r²SCAN run on Ca3Zn3Al8 in Immm finished: orbital-resolved DOS at EF for Ca 3d (eV⁻¹ per Ca atom) = 0.43, orbital-resolved DOS at EF for Zn 3d (eV⁻¹ per Zn atom) = 0.012, orbital-resolved DOS at EF for Al 3p (eV⁻¹ per Al atom) = 0.26
r²SCAN run on Au8BaPd4 in I4/mmm, no. 139 finished: orbital-resolved DOS at EF for Ba 5d (eV⁻¹ per Ba atom) = 0.23, orbital-resolved DOS at EF for Pd 4d (eV⁻¹ per Pd atom) = 0.34, orbital-resolved DOS at EF for Au 5d (eV⁻¹ per Au atom) = 0.10
r²SCAN run on Ir4MnNb3 in Pmma, no. 51 finished: orbital-resolved DOS at EF for Nb 4d (eV⁻¹ per Nb atom) = 0.78, orbital-resolved DOS at EF for Mn 3d (eV⁻¹ per Mn atom) = 0.41, orbital-resolved DOS at EF for Ir 5d (eV⁻¹ per Ir atom) = 0.43
r²SCAN run on AgGa4La2Pd3 in P-4m2, no. 115 finished: orbital-resolved DOS at EF for La 5d (eV⁻¹ per La atom) = 0.99, orbital-resolved DOS at EF for La 4f (eV⁻¹ per La atom) = 0.094, orbital-resolved DOS at EF for Pd 4d (eV⁻¹ per Pd atom) = 0.24, orbital-resolved DOS at EF for Ag 4d (eV⁻¹ per Ag atom) = 0.090, orbital-resolved DOS at EF for Ga 4s (eV⁻¹ per Ga atom) = 0.048, orbital-resolved DOS at EF for Ga 4p (eV⁻¹ per Ga atom) = 0.69
r²SCAN run on Ba2P3Pd7Zn in I-4m2, no. 119 finished: orbital-resolved DOS at EF for Ba 5d (eV⁻¹ per Ba atom) = 0.33, orbital-resolved DOS at EF for Pd 4d (eV⁻¹ per Pd atom) = 0.38, orbital-resolved DOS at EF for Zn 3d (eV⁻¹ per Zn atom) = 0.006, orbital-resolved DOS at EF for P 3p (eV⁻¹ per P atom) = 0.68
r²SCAN run on Pt4Sn3Y2Zn in P-4m2, no. 115 finished: orbital-resolved DOS at EF for Y 4d (eV⁻¹ per Y atom) = 0.69, orbital-resolved DOS at EF for Pt 5d (eV⁻¹ per Pt atom) = 0.39, orbital-resolved DOS at EF for Zn 3d (eV⁻¹ per Zn atom) = 0.010, orbital-resolved DOS at EF for Sn 5s (eV⁻¹ per Sn atom) = 0.028, orbital-resolved DOS at EF for Sn 5p (eV⁻¹ per Sn atom) = 0.38
r²SCAN run on PdAg2Au8 in C2/m finished: orbital-resolved DOS at EF for Pd 4d (eV⁻¹ per Pd atom) = 0.36, orbital-resolved DOS at EF for Ag 4d (eV⁻¹ per Ag atom) = 0.047, orbital-resolved DOS at EF for Au 5d (eV⁻¹ per Au atom) = 0.083
r²SCAN+rVV10 run on Ge2La5Sb2 in Cmce, no. 64 finished: orbital-resolved DOS at EF for La 5d (eV⁻¹ per La atom) = 1.12, orbital-resolved DOS at EF for La 4f (eV⁻¹ per La atom) = 0.075, orbital-resolved DOS at EF for Ge 4s (eV⁻¹ per Ge atom) = 0.005, orbital-resolved DOS at EF for Ge 4p (eV⁻¹ per Ge atom) = 0.10, orbital-resolved DOS at EF for Sb 5s (eV⁻¹ per Sb atom) = 0.009, orbital-resolved DOS at EF for Sb 5p (eV⁻¹ per Sb atom) = 0.085
r²SCAN run on BaCa2La in R3m, no. 160 finished: orbital-resolved DOS at EF for Ba 5d (eV⁻¹ per Ba atom) = 0.65, orbital-resolved DOS at EF for Ca 3d (eV⁻¹ per Ca atom) = 0.22, orbital-resolved DOS at EF for La 5d (eV⁻¹ per La atom) = 0.37, orbital-resolved DOS at EF for La 4f (eV⁻¹ per La atom) = 0.024
r²SCAN run on Au3MgY2 in P-3m1, no. 164 finished: orbital-resolved DOS at EF for Y 4d (eV⁻¹ per Y atom) = 0.80, orbital-resolved DOS at EF for Au 5d (eV⁻¹ per Au atom) = 0.072
r²SCAN+U+rVV10 run on MgO20V8 in Pm, no. 6 finished: orbital-resolved DOS at EF for V 3d (eV⁻¹ per V atom) = 0.46, orbital-resolved DOS at EF for O 2p (eV⁻¹ per O atom) = 0.028
r²SCAN run on Y3WB7 in Cmcm finished: orbital-resolved DOS at EF for Y 4d (eV⁻¹ per Y atom) = 0.19, orbital-resolved DOS at EF for W 5d (eV⁻¹ per W atom) = 0.32, orbital-resolved DOS at EF for B 2p (eV⁻¹ per B atom) = 0.051